DFT-r2SCAN gives Cu1 Ni5 in #38 a 3d orbital population per Ni atom (occupied states) of 8.8, a Ni 3d-band center vs. E$_{F}$ (occupied states) of -2.23 eV, a 3d orbital population per Cu atom (occupied states) of 9.8 and a Cu 3d-band center vs. E$_{F}$ (occupied states) of -3.06 eV.
DFT-r2SCAN gives Ca2Ir5InSi2 in P4/mbm an unscreened Drude plasma frequency ħω_p of 3.73 eV, a smallest principal value of unscreened ħω_p of 2.77 eV, a lowest plasmon frequency of 18.21 eV, a localised surface plasmon Q factor (−ε$_{1}$/ε$_{2}$) for 633 nm light of 0.10, a percentage of solar radiation absorbed by an opaque slab of 42 % and a fraction of daylight transmitted by a 10-nm-thick film of 28 %.
DFT-r2SCAN predicts that Au4 Zn3 in #166 has a N(E$_{F}$) of 0.27 per eV per atom.
DFT-HSE06 gives BaBiS2F in P4/nmm a calculated smallest direct gap of 1.32 eV, a calculated electronic band gap E$_{g}$ with SOC included of 0.82 eV and a calculated smallest same-k valence-to-conduction gap with SOC of 0.82 eV.
r2SCAN+U predicts that Ba1 La1 Mn1 O4 in #107 has a calculated E$_{gap}$ of 0.00 eV.
DFT-r2SCAN predicts that Tm4RhIn in F-43m has an optical dielectric constant (real part, 633 nm) of -0.75 and an imaginary part of the dielectric constant at a wavelength of 633 nm of 15.
r2SCAN+U predicts that Fr4 O5 Pu1 in #79 has a nearest-neighbour Pu–O distance of 2.00 Å and a nearest-neighbour Fr–O distance of 2.99 Å.
DFT-r2SCAN gives Sc2MgZr2 in P-3m1 a d(log moment)/d(log volume) of 1.47 and a modulus of hydrostatic compression of 64.1 GPa.
r2SCAN+U predicts that K1 Na2 Ni2 O4 in #14 has a stiffness matrix element C$_{46}$ of 4.3 GPa.
r2SCAN+rVV10 gives K6EuI8 in Fm-3m an atomic volume of 45.3 Å^3/atom.
r2SCAN+U gives Mn1 O2 Zn1 in #33 a first-order pressure coefficient of the electronic gap of 3.0 meV/GPa, a calculated change in band gap per unit volumetric strain of -0.40 eV, a calculated V(∂E$_{g}$^dir/∂V) of -0.58 eV, a d(log moment)/d(log volume) of 0.14 and a modulus of hydrostatic compression of 134 GPa.
r2SCAN+rVV10 predicts that Ba2 Cu1 Rh1 Sb2 in #187 has an atomic volume of 28.8 Å^3/atom.
r2SCAN+U predicts that Mn3Ti5O16 in Cm has an average volume of manganese atoms by Bader partitioning of 6.8 Å^3, an average volume of titanium atoms by Bader partitioning of 6.8 Å^3 and an average volume of oxygen atoms by Bader partitioning of 12.9 Å^3.
r2SCAN+U predicts that Cd1 Mo1 O6 Sb1 in #102 has an atomic volume of 12.2 Å^3/atom.
DFT-r2SCAN predicts that Ni3 Pt2 in #6 has a DOS(E$_{F}$) (with SOC) of 0.76 per eV per atom and a cohesive energy including spin-orbit coupling of 4.87 eV atom⁻¹.
DFT-HSE06 gives Na1 Np3 O12 Tl4 in #229 a largest sphere-integrated Np moment magnitude of 0.89 μ_B.
r2SCAN+rVV10 predicts that Cs3 Se6 Tb1 Tm2 in #12 has a nearest-neighbour Tm–Se distance of 2.84 Å, a nearest-neighbour Tb–Se distance of 2.88 Å and a nearest-neighbour Cs–Se distance of 3.54 Å.
DFT-r2SCAN predicts that Pt6 U1 Y1 in #123 has an atomic volume of 17.5 Å^3/atom.
DFT-r2SCAN predicts that Ag2 Ba1 Pd3 in #191 has an absolute value of the nuclear quadrupole coupling constant of palladium of 122 MHz, a highest ν$_{NQR}$(Pd) of 35.0 MHz, an Ag-site V$_{zz}$ of -12.7 ×10²¹ V/m² and a η$_{Q}$(Ag) of 0.00.
DFT-r2SCAN predicts that Au4 Cr1 Zn3 in #166 has a free-carrier plasma frequency of 5.17 eV, an RMS Fermi velocity of 7.63 ×10⁵ m/s, a resistivity–mean free path product (ρλ) of 15.1 ×10⁻¹⁶ Ω m², a min. plasma freq. of 4.37 eV, a highest plasma frequency ω$_{p}$ in any direction of 5.53 eV and a ρ × λ (best axis) of 13.4 ×10⁻¹⁶ Ω m².
DFT-r2SCAN gives Ag3 Al4 Au1 Sr2 in #115 an E$_{f}$ of -0.35 eV atom⁻¹.
When MoSe2 (P63/mmc) is measured, the refractive index is 4.22 (2H, single crystal, in the basal plane, 77 K, long-wavelength limit, n-type) and the refractive index is 4.93 (2H, at 590 nm, Kramers-Kronig reflectivity). r2SCAN+rVV10 shifted to the HSE06 gap gives 2H-MoSe$_{2}$ an ordinary refractive index at 589 nm of 4.72 and a refractive index at 589 nm for light polarized along c of 3.39.
DFT-r2SCAN predicts that O12 Ru2 Sr6 Ti1 in #12 has an electron effective mass m$_{n}$* (density of states) of 4.1 m0, a CB effective density of states at room temperature of 2.1e+20 per cm³, a spacing of the two lowest conduction bands in the spin channel of the CBM of 0.23 eV, a m$_{h}$ of 7.3 m0, a m$_{h}$* (DOS) of 6.7 m0 and an effective density of states in the valence band at room temperature of 4.3e+20 per cm³.
DFT-r2SCAN predicts that Ba3 Li4 P4 in #71 has an average net Bader charge per Li atom of 0.86 e, an average net Bader charge per Ba atom of 1.26 e and an average net Bader charge per P atom of -1.81 e.
DFT-r2SCAN predicts that Ni2 Rh1 Se4 in #74 has a Ni 3d partial density of states at the Fermi level per eV per Ni atom of 0.56, a Rh 4d partial density of states at the Fermi level per eV per Rh atom of 0.39 and a Se 4p partial density of states at the Fermi level per eV per Se atom of 0.42.
r2SCAN+U gives K3Ni(CO3)(PO4) in Pmmn an E$_{hull}$ of 0.0 meV per atom and a calculated density of 3.11 g/cm^3.
DFT-r2SCAN predicts that CoAl5 in I4/mcm has a calculated E$_{gap}$ of 0.00 eV.
r2SCAN+U gives NiPtO2 in R-3m an E$_{f}$ of -0.91 eV atom⁻¹.
DFT-r2SCAN predicts that Ag1 Cu7 in #65 has a 3d orbital population per Cu atom (occupied states) of 9.8, a Cu 3d-band center vs. E$_{F}$ (occupied states) of -2.91 eV, a 4d orbital population per Ag atom (occupied states) of 9.8 and an Ag 4d-band center vs. E$_{F}$ (occupied states) of -5.42 eV.
r2SCAN+rVV10 gives NaCdCl3 in R-3 an atomic volume of 24.2 Å^3/atom.
Measurements on Si (Fd-3m) find a shear modulus of 66.2 GPa, a Young's modulus of 163 GPa and a Poisson's ratio of 0.22 (polycrystal, polysilicon). Measurements on Si (diamond type, Fd-3m) find a density of 2.33 g/cm³. Measurements on Si (diamond, Fd-3m) find a bulk modulus of 99 GPa. DFT-r2SCAN predicts that Si in #12 has a modulus of elasticity in shear of 59.2 GPa, a Young modulus of 145 GPa, a Poisson ratio (ν) of 0.23, a calculated density of 2.23 g/cm^3, a modulus of hydrostatic compression of 87.8 GPa and a universal elastic anisotropy index of 0.27.
DFT-r2SCAN predicts that Al5 Au3 Ba2 in #72 has a Ba 5d partial density of states at the Fermi level per eV per Ba atom of 0.66, an Au 5d partial density of states at the Fermi level per eV per Au atom of 0.097 and an Al 3p partial density of states at the Fermi level per eV per Al atom of 0.52.